First-principles data

When B2 InY (cell and coordinates from the r²SCAN meta-GGA) is calculated with r²SCAN, the ballistic conductance per unit area across the (001) plane is 0.325 ×10¹⁵ S/m², the ballistic conductance per unit area across the (110) plane is 0.338 ×10¹⁵ S/m² and the ballistic conductance per unit area across the (111) plane is 0.335 ×10¹⁵ S/m². When hexagonal AlPd₂Y (No. 194) (cell and coordinates from the r²SCAN meta-GGA) is calculated with r2SCAN + spin-orbit coupling, the ballistic conductance per unit area across the (0001) plane is 0.496 ×10¹⁵ S/m², the ballistic conductance per unit area across the (101̄0) plane is 0.684 ×10¹⁵ S/m², the ballistic conductance per unit area across the (112̄0) plane is 0.663 ×10¹⁵ S/m² and the ballistic conductance per unit area across the (101̄1) plane is 0.672 ×10¹⁵ S/m². We ran PBEsol on hexagonal LiPd (No. 187) (cell and coordinates from the r²SCAN meta-GGA) and found that its ballistic conductance per unit area across the (0001) plane is 0.258 ×10¹⁵ S/m², its ballistic conductance per unit area across the (101̄0) plane is 0.789 ×10¹⁵ S/m², its ballistic conductance per unit area across the (112̄0) plane is 0.832 ×10¹⁵ S/m² and its ballistic conductance per unit area across the (101̄1) plane is 0.707 ×10¹⁵ S/m². We ran PBEsol on Y2Rh3Sn5 (Cmc21) (r2SCAN structure, axes a < c < b) and found that its ballistic conductance per unit area across the (001) plane is 0.219 ×10¹⁵ S/m², its ballistic conductance per unit area across the (100) plane is 0.524 ×10¹⁵ S/m², its ballistic conductance per unit area across the (010) plane is 0.135 ×10¹⁵ S/m², its ballistic conductance per unit area across the (110) plane is 0.517 ×10¹⁵ S/m², its ballistic conductance per unit area across the (101) plane is 0.473 ×10¹⁵ S/m² and its ballistic conductance per unit area across the (011) plane is 0.217 ×10¹⁵ S/m². We ran HSE06 on orthorhombic NbNiP₂ (No. 62) (r²SCAN geometry, b < a < c setting) and found that its ballistic conductance per unit area across the (111) plane is 0.285 ×10¹⁵ S/m². When ScAu2 (I4/mmm) (r2SCAN structure) is calculated with LAK, the ballistic conductance per unit area across the (001) plane is 0.430 ×10¹⁵ S/m², the ballistic conductance per unit area across the (100) plane is 0.447 ×10¹⁵ S/m², the ballistic conductance per unit area across the (110) plane is 0.487 ×10¹⁵ S/m², the ballistic conductance per unit area across the (101) plane is 0.461 ×10¹⁵ S/m² and the ballistic conductance per unit area across the (111) plane is 0.480 ×10¹⁵ S/m². When orthorhombic Au₂In₂Sr (No. 62) (r²SCAN geometry, b < a < c setting) is calculated with HSE06, the ballistic conductance per unit area across the (001) plane is 0.290 ×10¹⁵ S/m², the ballistic conductance per unit area across the (100) plane is 0.330 ×10¹⁵ S/m², the ballistic conductance per unit area across the (010) plane is 0.447 ×10¹⁵ S/m², the ballistic conductance per unit area across the (110) plane is 0.428 ×10¹⁵ S/m², the ballistic conductance per unit area across the (101) plane is 0.324 ×10¹⁵ S/m² and the ballistic conductance per unit area across the (011) plane is 0.434 ×10¹⁵ S/m². We ran r2SCAN + spin-orbit coupling on orthorhombic Ca₅Ir (No. 62) (r2SCAN-optimized geometry with lattice parameters c < a < b) and found that its ballistic conductance per unit area across the (111) plane is 0.234 ×10¹⁵ S/m². When tetragonal GeLaPt (No. 109) (cell and coordinates from the r²SCAN meta-GGA) is calculated with r2SCAN + spin-orbit coupling, the ballistic conductance per unit area across the (001) plane is 0.269 ×10¹⁵ S/m², the ballistic conductance per unit area across the (100) plane is 0.320 ×10¹⁵ S/m², the ballistic conductance per unit area across the (110) plane is 0.355 ×10¹⁵ S/m², the ballistic conductance per unit area across the (101) plane is 0.325 ×10¹⁵ S/m² and the ballistic conductance per unit area across the (111) plane is 0.355 ×10¹⁵ S/m². We ran LAK on tetragonal P₂Rh₃ (No. 115) (cell and coordinates from the r²SCAN meta-GGA) (remark: the lattice has imaginary phonons at 295 K in one or more functionals) and found that its ballistic conductance per unit area across the (001) plane is 0.522 ×10¹⁵ S/m², its ballistic conductance per unit area across the (100) plane is 0.481 ×10¹⁵ S/m², its ballistic conductance per unit area across the (110) plane is 0.463 ×10¹⁵ S/m², its ballistic conductance per unit area across the (101) plane is 0.477 ×10¹⁵ S/m² and its ballistic conductance per unit area across the (111) plane is 0.462 ×10¹⁵ S/m². When hexagonal MoPZr (No. 189) (cell and coordinates from the r²SCAN meta-GGA) is calculated with r2SCAN + spin-orbit coupling, the ballistic conductance per unit area across the (0001) plane is 0.348 ×10¹⁵ S/m², the ballistic conductance per unit area across the (101̄0) plane is 0.205 ×10¹⁵ S/m², the ballistic conductance per unit area across the (112̄0) plane is 0.207 ×10¹⁵ S/m² and the ballistic conductance per unit area across the (101̄1) plane is 0.324 ×10¹⁵ S/m². When CrB-type NbB (Cmcm) (r2SCAN structure, axes c < a < b) is calculated with PBEsol, the ballistic conductance per unit area across the (001) plane is 0.582 ×10¹⁵ S/m², the ballistic conductance per unit area across the (100) plane is 0.457 ×10¹⁵ S/m², the ballistic conductance per unit area across the (010) plane is 0.569 ×10¹⁵ S/m², the ballistic conductance per unit area across the (110) plane is 0.472 ×10¹⁵ S/m², the ballistic conductance per unit area across the (101) plane is 0.508 ×10¹⁵ S/m² and the ballistic conductance per unit area across the (011) plane is 0.582 ×10¹⁵ S/m². We ran LAK on theta-CuGa₂ (No. 123) (remark: not checked against measurements) and found that its ballistic conductance per unit area across the (001) plane is 0.564 ×10¹⁵ S/m², its ballistic conductance per unit area across the (100) plane is 0.757 ×10¹⁵ S/m², its ballistic conductance per unit area across the (110) plane is 0.787 ×10¹⁵ S/m², its ballistic conductance per unit area across the (101) plane is 0.724 ×10¹⁵ S/m², its ballistic conductance per unit area across the (111) plane is 0.775 ×10¹⁵ S/m² and its mean ballistic G/A, averaged over all planes is 0.715 ×10¹⁵ S/m². When tetragonal Ni₂SnZr₂ (No. 127) (cell and coordinates from the r²SCAN meta-GGA) is calculated with LAK, the ballistic conductance per unit area across the (001) plane is 0.714 ×10¹⁵ S/m², the ballistic conductance per unit area across the (100) plane is 0.260 ×10¹⁵ S/m², the ballistic conductance per unit area across the (110) plane is 0.247 ×10¹⁵ S/m², the ballistic conductance per unit area across the (101) plane is 0.654 ×10¹⁵ S/m² and the ballistic conductance per unit area across the (111) plane is 0.607 ×10¹⁵ S/m². When Li (Fm-3m) (r2SCAN structure) is calculated with HSE06, the ballistic conductance per unit area across the (001) plane is 0.752 ×10¹⁵ S/m², the ballistic conductance per unit area across the (110) plane is 0.795 ×10¹⁵ S/m² and the ballistic conductance per unit area across the (111) plane is 0.780 ×10¹⁵ S/m². We ran PBEsol on cubic Cs (No. 229) (cell and coordinates from the r²SCAN meta-GGA) and found that its ballistic conductance per unit area across the (001) plane is 0.241 ×10¹⁵ S/m², its ballistic conductance per unit area across the (110) plane is 0.235 ×10¹⁵ S/m² and its ballistic conductance per unit area across the (111) plane is 0.246 ×10¹⁵ S/m². When orthorhombic B₃Nb₂ (No. 63) is calculated with LAK (remark: not checked against measurements), the ballistic conductance per unit area across the (001) plane is 0.805 ×10¹⁵ S/m², the ballistic conductance per unit area across the (100) plane is 0.717 ×10¹⁵ S/m², the ballistic conductance per unit area across the (010) plane is 0.556 ×10¹⁵ S/m², the ballistic conductance per unit area across the (110) plane is 0.714 ×10¹⁵ S/m², the ballistic conductance per unit area across the (101) plane is 0.734 ×10¹⁵ S/m² and the ballistic conductance per unit area across the (011) plane is 0.802 ×10¹⁵ S/m². When hexagonal HgSnSr (No. 186) (cell and coordinates from the r²SCAN meta-GGA) is calculated with HSE06 (remark: its Fermi surface is small, so slight doping could change this greatly), the ballistic conductance per unit area across the (0001) plane is 0.0328 ×10¹⁵ S/m², the ballistic conductance per unit area across the (101̄0) plane is 0.0451 ×10¹⁵ S/m², the ballistic conductance per unit area across the (112̄0) plane is 0.0448 ×10¹⁵ S/m² and the ballistic conductance per unit area across the (101̄1) plane is 0.0428 ×10¹⁵ S/m². When AlB2-type B₂Ti (No. 191) (cell and coordinates from the r²SCAN meta-GGA) is calculated with r²SCAN, the ballistic conductance per unit area across the (0001) plane is 0.294 ×10¹⁵ S/m², the ballistic conductance per unit area across the (101̄0) plane is 0.347 ×10¹⁵ S/m², the ballistic conductance per unit area across the (112̄0) plane is 0.349 ×10¹⁵ S/m² and the ballistic conductance per unit area across the (101̄1) plane is 0.331 ×10¹⁵ S/m². We ran r2SCAN + spin-orbit coupling on Heusler AlCu₂Sc (remark: not checked against measurements) and found that its ballistic conductance per unit area across the (001) plane is 0.570 ×10¹⁵ S/m², its ballistic conductance per unit area across the (110) plane is 0.594 ×10¹⁵ S/m², its ballistic conductance per unit area across the (111) plane is 0.635 ×10¹⁵ S/m² and its mean ballistic G/A, averaged over all planes is 0.604 ×10¹⁵ S/m². We ran LAK on Pd2Tl (Pnma) (r2SCAN structure, axes b < a < c) and found that its ballistic conductance per unit area across the (001) plane is 0.598 ×10¹⁵ S/m², its ballistic conductance per unit area across the (100) plane is 0.337 ×10¹⁵ S/m², its ballistic conductance per unit area across the (010) plane is 0.516 ×10¹⁵ S/m², its ballistic conductance per unit area across the (110) plane is 0.469 ×10¹⁵ S/m², its ballistic conductance per unit area across the (101) plane is 0.436 ×10¹⁵ S/m² and its ballistic conductance per unit area across the (011) plane is 0.579 ×10¹⁵ S/m². We ran HSE06 on D024 HfPt₃ (No. 194) (cell and coordinates from the r²SCAN meta-GGA) and found that its ballistic conductance per unit area across the (0001) plane is 0.131 ×10¹⁵ S/m², its ballistic conductance per unit area across the (101̄0) plane is 0.0848 ×10¹⁵ S/m², its ballistic conductance per unit area across the (112̄0) plane is 0.0857 ×10¹⁵ S/m² and its ballistic conductance per unit area across the (101̄1) plane is 0.0977 ×10¹⁵ S/m². We ran LAK on orthorhombic Ge₂W (No. 62) (r²SCAN geometry, b < a < c setting) and found that its ballistic conductance per unit area across the (001) plane is 0.0865 ×10¹⁵ S/m², its ballistic conductance per unit area across the (100) plane is 0.0797 ×10¹⁵ S/m², its ballistic conductance per unit area across the (010) plane is 0.105 ×10¹⁵ S/m², its ballistic conductance per unit area across the (110) plane is 0.101 ×10¹⁵ S/m², its ballistic conductance per unit area across the (101) plane is 0.0878 ×10¹⁵ S/m² and its ballistic conductance per unit area across the (011) plane is 0.104 ×10¹⁵ S/m². When orthorhombic Ga₂Mg₅ (No. 72) (r2SCAN-optimized geometry with lattice parameters c < a < b) is calculated with r2SCAN + spin-orbit coupling, the ballistic conductance per unit area across the (111) plane is 0.477 ×10¹⁵ S/m². When Li2La2Si3 (Cmcm) (r2SCAN structure, axes a < c < b) is calculated with r²SCAN, the ballistic conductance per unit area across the (001) plane is 0.104 ×10¹⁵ S/m², the ballistic conductance per unit area across the (100) plane is 0.0995 ×10¹⁵ S/m², the ballistic conductance per unit area across the (010) plane is 0.0581 ×10¹⁵ S/m², the ballistic conductance per unit area across the (110) plane is 0.0988 ×10¹⁵ S/m², the ballistic conductance per unit area across the (101) plane is 0.102 ×10¹⁵ S/m² and the ballistic conductance per unit area across the (011) plane is 0.101 ×10¹⁵ S/m². We ran LAK on orthorhombic Ga₂LuNi (No. 63) (r²SCAN geometry, a < c < b setting) and found that its ballistic conductance per unit area across the (001) plane is 0.365 ×10¹⁵ S/m², its ballistic conductance per unit area across the (100) plane is 0.557 ×10¹⁵ S/m², its ballistic conductance per unit area across the (010) plane is 0.373 ×10¹⁵ S/m², its ballistic conductance per unit area across the (110) plane is 0.539 ×10¹⁵ S/m², its ballistic conductance per unit area across the (101) plane is 0.523 ×10¹⁵ S/m² and its ballistic conductance per unit area across the (011) plane is 0.411 ×10¹⁵ S/m². When tetragonal AuHf₂ (No. 139) (cell and coordinates from the r²SCAN meta-GGA) is calculated with r²SCAN, the ballistic conductance per unit area across the (001) plane is 0.276 ×10¹⁵ S/m², the ballistic conductance per unit area across the (100) plane is 0.361 ×10¹⁵ S/m², the ballistic conductance per unit area across the (110) plane is 0.381 ×10¹⁵ S/m², the ballistic conductance per unit area across the (101) plane is 0.355 ×10¹⁵ S/m² and the ballistic conductance per unit area across the (111) plane is 0.378 ×10¹⁵ S/m². When Td-IrNbTe₄ (No. 31) (r2SCAN-relaxed structure, a < b < c) is calculated with HSE06 (remark: without dispersion, so weakly bound layers or chains may lie too far apart; its Fermi surface is small, so slight doping could change this greatly; this method found a gap on its coarse mesh, which may be false), the ballistic conductance per unit area across the (001) plane is 0.00815 ×10¹⁵ S/m², the ballistic conductance per unit area across the (100) plane is 0.0366 ×10¹⁵ S/m², the ballistic conductance per unit area across the (010) plane is 0.00585 ×10¹⁵ S/m², the ballistic conductance per unit area across the (110) plane is 0.0351 ×10¹⁵ S/m², the ballistic conductance per unit area across the (101) plane is 0.0355 ×10¹⁵ S/m² and the ballistic conductance per unit area across the (011) plane is 0.00698 ×10¹⁵ S/m². We ran r2SCAN + spin-orbit coupling on orthorhombic B₆Ca₃Rh₈ (No. 69) (r2SCAN-relaxed structure, a < b < c) and found that its ballistic conductance per unit area across the (001) plane is 0.340 ×10¹⁵ S/m², its ballistic conductance per unit area across the (100) plane is 0.360 ×10¹⁵ S/m², its ballistic conductance per unit area across the (010) plane is 0.296 ×10¹⁵ S/m², its ballistic conductance per unit area across the (110) plane is 0.346 ×10¹⁵ S/m², its ballistic conductance per unit area across the (101) plane is 0.367 ×10¹⁵ S/m² and its ballistic conductance per unit area across the (011) plane is 0.332 ×10¹⁵ S/m². We ran r2SCAN + spin-orbit coupling on Pd5SnSi (P4/mmm) (r2SCAN structure) and found that its ballistic conductance per unit area across the (001) plane is 0.276 ×10¹⁵ S/m², its ballistic conductance per unit area across the (100) plane is 0.241 ×10¹⁵ S/m², its ballistic conductance per unit area across the (110) plane is 0.253 ×10¹⁵ S/m², its ballistic conductance per unit area across the (101) plane is 0.250 ×10¹⁵ S/m² and its ballistic conductance per unit area across the (111) plane is 0.248 ×10¹⁵ S/m². When cubic Al (No. 225) (cell and coordinates from the r²SCAN meta-GGA) is calculated with r²SCAN, the ballistic conductance per unit area across the (001) plane is 1.47 ×10¹⁵ S/m², the ballistic conductance per unit area across the (110) plane is 1.37 ×10¹⁵ S/m² and the ballistic conductance per unit area across the (111) plane is 1.40 ×10¹⁵ S/m². We ran PBEsol on tetragonal AlI₂Pd₅ (No. 139) (cell and coordinates from the r²SCAN meta-GGA) (remark: without dispersion, so weakly bound layers or chains may lie too far apart) and found that its ballistic conductance per unit area across the (001) plane is 0.0773 ×10¹⁵ S/m², its ballistic conductance per unit area across the (100) plane is 0.201 ×10¹⁵ S/m², its ballistic conductance per unit area across the (110) plane is 0.243 ×10¹⁵ S/m², its ballistic conductance per unit area across the (101) plane is 0.199 ×10¹⁵ S/m² and its ballistic conductance per unit area across the (111) plane is 0.241 ×10¹⁵ S/m².